Computed values

compound; symmetry; functional; result
Ba2LaFeO6; Fm-3m, no. 225; r2SCAN+U; cell volume per atom 15 Å^3/atom
Sr2Ag4ZnSn3; P-4m2, no. 115; DFT (r2SCAN); "stiffness coefficient c11 87.4 GPa; stiffness coefficient c12 25.4 GPa; stiffness coefficient c13 52.9 GPa; stiffness coefficient c33 83.6 GPa; stiffness coefficient c44 17.3 GPa; stiffness coefficient c66 15.1 GPa"
Mg2FeO3; Cm, no. 8; r2SCAN+U; stiffness coefficient c46 -3.9 GPa
Cr2PdC; R3m, no. 160; DFT (r2SCAN); "hyperbolic spectral bandwidth Δ(ħω) 0.00 eV; mean interband ε″ (800–2500 nm) 43"
VCoPt; Cmcm, no. 63; DFT (r2SCAN); "Bader volume averaged over V sites 9.5 Å3; Bader volume averaged over Co sites 11.4 Å3; Bader volume averaged over Pt sites 18.6 Å3"
Ag2CuPdF6; P21/c, no. 14; DFT (r2SCAN); calculated electronic band gap 1.1 eV
Cs4AcO4; C2/m; r2SCAN+rVV10; "EFG Vzz (Ac) -53.7 ×10²¹ V/m²; electric field gradient asymmetry η at the actinium nucleus 0.94"
Rb2NaBP2; C2/m, no. 12; r2SCAN+rVV10; "E above hull 0.0 meV/atom; cohesive energy Ec 3.23 eV atom⁻¹; density 2.57 g/cc"
Sc4Pt2Ga5; P2/m; DFT (r2SCAN); "color coordinate L* 79; a* 4; colour coordinate b* 5; CIELAB chroma C* 6"
Ni2P; Pnma; DFT (r2SCAN); "intraband plasma frequency 3.98 eV; rms Fermi velocity ⟨v_F²⟩^(1/2) 3.14 ×10⁵ m/s; ρ·λ 11.0 ×10⁻¹⁶ Ω m²; lowest free-carrier plasma energy 3.63 eV; largest principal plasma frequency 4.36 eV; figure of merit ρλ along the optimal transport axis 8.91 ×10⁻¹⁶ Ω m²"
ZrVAl6; P4/mmm, no. 123; DFT (r2SCAN); on-site magnetic moment m_V 0.19 μB
MgIn; Cm; DFT (r2SCAN); "hyperbolic spectral bandwidth Δ(ħω) 0.00 eV; mean interband ε″ (800–2500 nm) 81"
La4Cu3In; Pmm2; DFT (r2SCAN); "unscreened intraband plasma energy 2.78 eV; lowest bare plasma energy over all polarisations 2.17 eV; first (lowest) plasmon energy 6.13 eV; quasi-static Q_LSPR (−ε1/ε2) at 633 nm 0.37; fraction of incident sunlight absorbed by an opaque specimen 40 %; visible transmittance T_vis at a film thickness of 10 nm 27 %"
MgCoNiAl; F-43m, no. 216; DFT (r2SCAN); "shortest Co–Al bond length 2.53 angstrom; shortest Mg–Co bond length 2.53 angstrom; shortest Mg–Ni bond length 2.53 angstrom"
CsTlPbS2; C2/m; r2SCAN+rVV10; average electron effective mass 0.48 m_e
Sc3CoSi3; C2/m, no. 12; DFT (r2SCAN); "shear modulus G 82.7 GPa; modulus of elasticity 201 GPa; Poisson ratio (ν) 0.21; density 3.97 g/cc; B 117 GPa; AU 0.08"